Calculated properties

Argon in an interstitial position in alpha-quartz germania (P3_121, trigonal) was studied in DD-RSH-CAM (remark: the guest may have taken a host atom's site), where its nearest-neighbour Ar–Ge distance, charge state +2 equals 2.95 Å.